At the r2SCAN level, U3Fe4Ge4 (Immm) shows a volume of 18 Å³/atom.